clean (100)-oriented TiN surface, surface N atom (bonded to 5 Ti, and to Al of the adsorbate; 0.1 Å below the adsorbate-free surface's top heavy atom) beside the adsorbed product of the step AlMe2* → AlMe* + Me* (earlier: AlMe3 monomer dissociates at its bond to Me), adsorption density 0.86 nm⁻² | RPBE ΔSCF on r²SCAN+rVV10 geometries (remark: its lab check passed, but had no case like this; the program warned about the relaxation's electronic state; the product may have lower forms) | core-level N 1s binding energy (from the Fermi level, calibrated to one measured line): 397.12 eV | core-level N 1s binding-energy shift (relative to the substrate's own line): -0.10 eV
gaseous TiMeF3, name: trifluoro(methyl)titanium | G0W0@ωB97X-D3(BJ)//ωB97X-D3(BJ) (remark: not checked against measurements) | binding energy of occupied level 7 (counted from the highest, with levels of like energy grouped): 16.3 eV | binding energy of occupied level 8 (counted from the highest, with levels of like energy grouped): 22.7 eV | binding energy of occupied level 9 (counted from the highest, with levels of like energy grouped): 36.2 eV
an extra Co atom in hydrogenated amorphous silicon carbonitride (SiCN:H) with 39% H, charge +1, mean over cells | r²SCAN (remark: the glass is a bond-switching model) | Bader charge of Co (at the transition state of migration): 0.66 e
K at an W site in a-W₃₆Si₁₄N₅₀, avg. over sites | RPBE on r²SCAN geometries (remark: not checked against measurements; a learned potential made the glass; the glass settled further at some sites; only 1 site gave a value; sites were chosen for an easy hop of the host's atom) | barrier to hop into a neighbouring W vacancy: 0.33 eV
unfunctionalized GaN(101̄0), ordered monolayer of the phosphonic acid C4H11O3P (R-PO(OH)2 → RPO3H* + H*, R = butyl, H* on a surface anion) | r²SCAN+rVV10 on rev-vdW-DF2 geometries (remark: this kind of calculation missed its lab check; at one density or more, protons moved, so the layer isn't quite the equation's product) | packing density with the lowest energy per molecule (out of 2.43, 3.04 and 4.06): 3.04 molecules/nm²
Cl-terminated Si(111), reaction GeH2(g) + Cl* → GeH2Cl* (insertion in a surface bond) at a surface Si atom, slab area 1.15 nm² per cell | HSE06-D3(BJ)//r²SCAN+rVV10 (remark: not checked against measurements; the saddle covers only part of the step; the saddle may be that of another motion) | activation barrier (from the adsorbed state): 0.17 eV | transition-state energy (relative to the separated reactants): -0.19 eV | reverse barrier: 1.69 eV | overall barrier (largest rise from any state to a later one): 0.17 eV
OH-terminated α-cristobalite SiO₂(101) with 4.9 single Si-OH groups per nm², band of the bend of OH bonded to Si (the higher in wavenumber of 2 such; one mode per cell) at the reacting site before the step O-Ru(C5H5)* + H2O → O-Ru(OH)* + CpH (earlier: RuCp2 binds at O-H and loses Cp as CpH), supercell cross-section 1.6 nm² | GGA-PBEsol (remark: not checked against measurements; rough, from few k-points) | infrared intensity (per cell, summed over both in-plane directions): 98 km/mol
monoclinic HfO2 [P21/c], In on Hf's site next to Nb on Hf's site, in its lowest form at each charge | DD-r²SCAN (remark: not checked against measurements) | lowest principal value of the elastic dipole (positive if it expands the crystal) (charge 0): -3.3 eV | middle principal value of the elastic dipole (positive if it expands the crystal) (charge 0): -1.3 eV | highest principal value of the elastic dipole (positive if it expands the crystal) (charge 0): 0.9 eV
Ru [P63/mmc], ordered alloy with Pt on 1 of 16 Ru sites, neutral Ru15Pt cell of symmetry P-6m2, in tension along [0001], other stresses relaxed | r²SCAN | strain energy (at 1% tensile strain): 2.4 meV/atom | strain energy (at 2.5% tensile strain): 14.5 meV/atom | strain energy (at 5% tensile strain): 55.3 meV/atom | strain energy (at 7.5% tensile strain): 117.5 meV/atom | strain energy (at 8.8% tensile strain): 154.6 meV/atom | strain energy (at 10% tensile strain): 193.7 meV/atom
amorphous hydrogenated silicon carbide (a-SiC:H) containing 42 at.% hydrogen (Si₄₀C₄₄H₆₀ model), reaction Si-C + CH3OH → Si-OCH3 + H-C of one molecule with one Si-C bond, at one 1.88 Å bond picked as typical, with the attacked Si bonded to 3 C and 1 Si, and the leaving C to 2 H and 2 Si at angles of 101°, 113° and 116° to the bond | r²SCAN+rVV10 (remark: this method missed its lab check on reaction energies; the glass is a bond-switching model) | free energy of reaction (each gas at 1 bar, 25 °C): 0.98 eV | free energy of reaction (each gas at 1 bar, 400 °C): 1.68 eV | free energy of reaction (each gas at 1 bar, 900 °C): 2.58 eV
amorphous indium-zinc oxide (2:1 In:Zn), O atom (bonded to 4 In; 3.50 Å from the defect) at interstitial H (charge -1; as H on metal; nearest metals Zn at 1.7 Å, In at 1.9 Å, Zn at 2.8 Å, Zn at 3.0 Å and Zn at 3.4 Å) | HSE06 on r²SCAN geometries (remark: such values missed their lab check; a learned potential made the glass; usually not the lowest form at this charge; includes a lasting rearrangement of the glass) | quadrupole coupling C_Q of ¹⁷O: -2.73 MHz
theta-Al₂O₃, Ga atom occupying an Al lattice site next to H at an interstitial site, charge 0, spin 1/2, on the Al site with 4 O at a mean 1.77 Å, about C1 symmetry, nucleus: H with 1 O at 1.49 Å, part of the defect and with the most spin | PBEsol on HSE06 geometries (remark: this charge is never the stable one) | isotropic ¹H hyperfine coupling a: 783 MHz | axial ¹H hyperfine coupling b (A∥ = a + 2b): 7.85 MHz | net spin on the atom (in its Voronoi cell): 0.471 electrons
RhCl(PF₃)₂ adsorbed on Cl-precovered Rh(211) with 5.6 Cl atoms per nm², cell cross-section 1.78 nm^2 | optB88-vdW//rev-vdW-DF2 (remark: the same calculation in rev-vdW-DF2 missed its lab check on clean surfaces; a bond is so stretched that an adsorbate may be little more than its pieces; an adsorbed state may be short-lived; it may split as it lands) | adsorption energy (negative if bound): -2.96 eV | change in adsorption energy from the clean surface (positive if weaker): 1.26 eV
AlN [P6₃mc, no. 186], ordered C-for-Al substitution (1 per 8 Al sites), wurtzite-derived Al₇CN₈ supercell, neutral, Cm, under (101̄0)[1̄21̄0] shear, other stress components fully relaxed | GGA-PBEsol (remark: the cell distorts with no load, and only one orientation of that was followed) | true shear stress (at 1.4% shear strain): 1.33 GPa | true shear stress (at 3.5% shear strain): 3.28 GPa | true shear stress (at 7% shear strain): 6.30 GPa | true shear stress (at 10.5% shear strain): 8.87 GPa | true shear stress (at 14% shear strain): 10.8 GPa | true shear stress (at 17.5% shear strain): 11.7 GPa
pristine aluminum (111) substrate, O atom (in C11H10Co2O5; bonded to C; one of 5 alike) of the adsorbed product of the step CCTBA → CO* + C11H10Co2O5* (CCTBA dissociates at its Co-C bond), adsorption density 0.91 nm⁻² | PBEsol ΔSCF on r²SCAN+rVV10 geometries (remark: not checked against measurements; the product may have lower forms) | core-level O 1s binding-energy shift (relative to O bonded to C in gaseous CCTBA, after adding the adsorbate-free surface's work function): -2.49 eV
the reaction SiH2Cl2* → SiHCl2* + H* on Si-terminated CoSi2(111) precovered with 5.4 Co per nm², 1.12 nm² cell | rev-vdW-DF2 | Si-H distance in the transition state (breaking bond): 2.17 Å | magnitude of the transition state's imaginary frequency (rigid slab): 120 cm-1 | net Bader charge on the adsorbate in the transition state: -0.18 e | zero-point correction to the forward barrier: -0.02 eV
3-layer stack of α-In2Se3 (fourfold side down) in AbBcA CaAbC BcCaB stacking, stacking written from the bottom layer up, anion sites capitalized | rev-vdW-DF2 with spin-orbit coupling (remark: not checked against measurements; rough, as the gap is nearly or fully closed) | share of the conduction band minimum on layer 2 from the bottom: 2 % | share of the conduction band minimum on layer 3 from the bottom: 74 %
amorphous In-Ga-Zn oxide (In:Ga:Zn = 1:2:1), O atom (bonded to 2 In and 1 Ga; to 3 In without the defect; 2.54 Å from the defect) at an O vacancy holding one H (charge -1; as H on metal; the missing O was bonded to 1 In and 2 Ga; nearest metals Ga at 1.9 Å, Ga at 1.9 Å, Zn at 3.0 Å, Ga at 3.1 Å and Ga at 3.2 Å) | r²SCAN (remark: not checked against measurements; a learned potential made the glass; it may ionize in a larger cell; metals trap two of the electrons, and in HSE06 such forms are almost never as stable as charge +1; includes a lasting rearrangement of the glass; without the cell's charged background, about 0.2 eV higher per unit of positive charge; with the core hole its sign may differ) | initial-state O 1s binding-energy shift (relative to its element's mean in the defect-free film): -0.51 eV | initial-state O 1s binding-energy shift (relative to the same atom without the defect): 0.41 eV
amorphous Al₂O₃ film between (110)-oriented molybdenum electrodes, Al atom (bonded to 6 O at 1.85 to 2.09 Å; 3.0 Å into the amorphous Al2O3 from the electrode's outer plane) in a stack | LAK ΔSCF on r²SCAN geometries (remark: atoms' shifts narrowly missed their lab check; one small model of the interface; the stack has a lower, rebuilt form; the shift's zero is unsure by a few tenths of an eV; the frozen core made Al's shifts 12% off in test molecules) | core-level Al 2p binding-energy shift (relative to the mean line 3 to 5.5 Å from the metal in the amorphous Al2O3): -0.24 eV
OH-terminated 4H-SiC(0001), one OH per outermost Si atom, ordered monolayer of the aminosilane C15H33NSi (O-H* + R-SiMe2(NMe2) → O-SiMe2R* + HNMe2, R = undec-10-enyl), 2.04 molecules/nm², 1 per cell | rev-vdW-DF2 (remark: this kind of calculation missed its lab check; on the hexagonally stacked one of this polytype's two terraces; the reference surface relaxed to a lower form) | monolayer thickness (from the uncoated surface's top atom to the molecules', not counting H): 8.0 Å
zinc blende SiGe, P atom occupying a Ge lattice site next to a P atom occupying a Si lattice site, an ordered alloy, charge +1, spin 1/2, about C3v symmetry, nucleus: Si with 1 P at 2.30 Å and 3 Ge at 2.40 to 2.42 Å, 4.03 Å from the atom with the most spin, mean of 3 alike | HSE (remark: the isotropic part lacks core polarization) | isotropic ²⁹Si hyperfine coupling a: 7.52 MHz | axial ²⁹Si hyperfine coupling b (A∥ = a + 2b): -0.71 MHz
substitutional F at the O site in a-InGaZnO with In:Ga:Zn = 1:1:4, at an O site with original bond lengths of 1.91, 1.95 and 1.96 Å (Zn–O) and 2.18 Å (In–O) | DD-PBE0 (remark: a learned potential made the glass; not checked against measurements; one site in one model) | Fermi level, counted upwards from the conduction band minimum, at which the ion takes two electrons and parts into a neutral O vacancy and a distant ion (charge +1): 0.32 eV
amorphous gallium-zinc oxide (1:1 Ga:Zn), Zn atom (with a share of the trapped electrons; neighbours O at 1.95, 2.08 and 2.13 Å; nearest metal Ga at 2.40 Å; 1.39 Å from the defect) at an O vacancy (charge 0; the missing O was bonded to 2 Ga and 1 Zn; nearest metals Zn at 1.4 Å, Ga at 1.7 Å, Ga at 3.0 Å, Ga at 3.1 Å and Ga at 3.4 Å) | r²SCAN (remark: a learned potential made the glass) | gain of s electrons in the atom's sphere (relative to the same atom without the defect): 0.07
monoclinic Ga₂O₃, Zr atom occupying a Ga lattice site next to a Ga monovacancy, 4-fold O-coordinated Ga site (mean distance 1.84 Å) and 4-fold O-coordinated Ga site (mean distance 1.84 Å), total magnetic moment 2 μB for q = 0 and 1 μB for q = -1 | DD-r²SCAN (remark: it has rearranged away from the named sites; one charge is never the lowest (negative U); such values missed their lab check) | relaxation energy (charge 0, from the geometry of charge -1): 1.38 eV | Huang Rhys factor (charge 0, from the geometry of charge -1): 35 | effective phonon energy (charge 0, along the 0/-1 configuration coordinate): 35 meV | relaxation energy (charge -1, from the geometry of charge 0): 1.40 eV | Huang Rhys factor (charge -1, from the geometry of charge 0): 33 | effective phonon energy (charge -1, along the 0/-1 configuration coordinate): 37 meV
the gas-phase abstraction Pt(MeCp)(CH3)3 + F → Pt(MeCp)(CH2)(CH3)2 + HF | ωB97X-D3(BJ) | C-H distance (reacting bond in the first reactant): 1.10 Å | C-H Mayer bond order (reacting bond in the first reactant): 0.96 | Hirshfeld charge on the Pt in the first reactant: 0.49 e | Hirshfeld charge on the C at the reaction site in the first reactant: -0.22 e
reaction Cu(hfac)(vtms)* → Cu(hfac)* + vtms* on Al-terminated θ-CuAl2(001) precovered with 21.9 Cu per nm², 1.83 nm² cell, hfac: hexafluoroacetylacetonate, vtms: vinyltrimethylsilane, SiC5H12 | r²SCAN+rVV10//rev-vdW-DF2 (remark: the same calculation in rev-vdW-DF2 missed its lab check on clean surfaces' barriers; the surface itself rearranges; counts from the reactant's rearranged layer; the layer is metastable) | energy of the transition state relative to the gas-phase reactant: -2.74 eV
OH-terminated anatase TiO₂(001) with 4.7 terminal OH groups per nm², reaction O-H* + O-Ti(NEt2)3* → (O)2Ti(NEt2)2* + HNEt2 (later ligand exchange; following O-H* + Ti(NEt2)4 → O-Ti(NEt2)3* + HNEt2; the grafted Ti is bonded to one O of the surface), periodic surface cell, 1.28 nm² | r²SCAN+rVV10 (remark: may be largely strain) | length of the new Ti-O bond in the product: 1.91 Å
Ge–Si oxidation by H₂SO₅(aq) in SiGe modeled as the GeH₂(OH)-SiH₃ cluster, 3 extra waters included explicitly, relative to the preassociated etchant at 1 M, multistep oxidation path | ωB97M-V/SMD//B3LYP-D4 (remark: this method missed its lab check; ωB97M-V's barriers for Ge and SiGe are far above those from measured etch rates) | gas-phase electronic part of the Gibbs energy barrier at 25 °C: 18.8 kJ/mol | continuum solvation part of the Gibbs energy barrier at 25 °C: 5.2 kJ/mol | zero-point part of the Gibbs energy barrier at 25 °C: 4.5 kJ/mol | thermal enthalpy part of the Gibbs energy barrier at 25 °C: -1.7 kJ/mol | entropic (-TΔS) part of the Gibbs energy barrier at 25 °C: 56.1 kJ/mol
amorphous gallium-zinc oxide (5:1 Ga:Zn), Ga atom (with a share of the trapped electrons; neighbours O at 1.83, 1.87 and 1.89 Å; nearest metal Ga at 2.32 Å; 4.73 Å from the defect) at an O vacancy holding one H (charge -1; as H on metal; the missing O was bonded to 3 Ga; nearest metals Ga at 1.8 Å, Ga at 1.8 Å, Ga at 2.5 Å, Ga at 3.4 Å and Ga at 3.7 Å) | LAK on r²SCAN geometries (remark: such values missed their lab check; a learned potential made the glass; metals trap two of the electrons) | quadrupole coupling C_Q of ⁷¹Ga: -25.4 MHz | field-gradient asymmetry η: 0.10
6L MoS₂ with AbA-BcB-CaC-AbA-CaC-AbA stacking, stacking written from the bottom layer up, anion sites capitalized | optB86b-vdW (remark: not checked against measurements) | lattice constant (fixed at the lone layer's): 3.161 Å | electrostatic potential step (vacuum above minus below): -178.1 mV | out-of-plane 2D polarization (positive upward): -1.577 pC/m
a free-standing (100) film of 6 cation layers cut from antipolar orthorhombic (Pbca) Hf0.5Zr0.5O2, indexed on a 10.0 × 5.2 × 5.1 Å cell, Hf and Zr in alternate planes, with 2 HCl taken up on each face per 27 Å² cell | HSE06 on r²SCAN+rVV10 geometries (remark: not checked against measurements; sensitive to the arrangement of H; the k-mesh can miss a band edge) | electron affinity (from the bulk band edge, mean of both faces): 4.03 eV
(011̄2) surface of α-AlF₃ at its hexacoordinate site, reaction Al* + F* + H2O(g) → Al(OH)* + HF(g) at a top Al atom (originally bonded to 6 F), 1.92 nm^2 surface supercell | ωB97M-V//r²SCAN+rVV10 (remark: not checked against measurements) | reaction energy of the ligand's uptake: 0.05 eV